| compound | space group | system | method | remark | strain normal to the (001) plane [%] |
|---|---|---|---|---|---|
| ordered Si0.5Ge2.5N4 | I-4 | -1% biaxial strain in the (001) plane | GGA-PBE | - | 1.088 |
| MnFeCo3Ni3 | P-4m2 | +1.2% biaxial strain in the (001) plane | GGA-PBEsol | - | -1.409 |
| Pb2TiMnO6 | P4/mmm | -1% biaxial strain in the (001) plane | GGA-PBE | - | 0.876 |
| YFe4Al8 | I4/mmm | -0.8% biaxial strain in the (001) plane | GGA-PBEsol | - | 0.328 |
| SiZrO4 | I-4m2 | -1.2% biaxial strain in the (001) plane | GGA-PBE | - | 1.131 |
| alpha-WB | I41/amd | -1% biaxial strain in the (001) plane | LDA | - | 0.876 |
| La2AgZnSb4 | P-4m2 | -3% biaxial strain in the (001) plane | r²SCAN | - | 3.254 |
| V2AlO4 | I41/amd | -0.5% biaxial strain in the (001) plane | GGA-PBE | - | 0.462 |
| HfTeF2 | P4/mmm | -2% biaxial strain in the (001) plane | GGA-PBEsol | - | 0.237 |
| NaLaTi2O6 | I-42m | +2.4% biaxial strain in the (001) plane | GGA-PBEsol | - | -1.523 |
| RuCuAl4 | P4/nmm | -2% biaxial strain in the (001) plane | GGA-PBE | - | 2.649 |
| t-HfO2 | - | -0.8% biaxial strain in the (001) plane | GGA-PBEsol | - | 0.354 |
| AgInCuSn | Pm | +1.2% biaxial strain in the (001) plane | GGA-PBEsol | doubtful | -1.767 |
| TbRhSi3 | I4mm | +0.75% biaxial strain in the (001) plane | GGA-PBE | - | -0.630 |
| HfZr3C4 | P4/mmm | +0.5% biaxial strain in the (001) plane | GGA-PBEsol | - | -0.211 |
| Na2Zn2SiSe | P4mm | +3% biaxial strain in the (001) plane | GGA-PBEsol | - | -1.957 |
| anatase-type SnO2 | - | +2.4% biaxial strain in the (001) plane | GGA-PBEsol | - | -2.469 |
| ScTaFe3Pt3 | P-4m2 | +2% biaxial strain in the (001) plane | GGA-PBE | - | -2.283 |
| ordered Sn0.5Ge0.5O | P4/nmm | -1.5% biaxial strain in the (001) plane | rVV10 | - | 1.149 |
| ordered Hf0.5Zr0.5Se2 | I-4m2 | +2.25% biaxial strain in the (001) plane | GGA-PBEsol | - | -1.160 |
| BaSrIrO4 | I4mm | -2% biaxial strain in the (001) plane | GGA-PBEsol | - | 1.154 |
| BaPd2CTe | P4mm | -1% biaxial strain in the (001) plane | GGA-PBEsol | - | 1.227 |
| KLaSn2O6 | P4/mmm | +1.6% biaxial strain in the (001) plane | r²SCAN | - | -0.921 |
| Ba2CuTlO5 | P4/mmm | +2% biaxial strain in the (001) plane | GGA-PBE | - | -1.990 |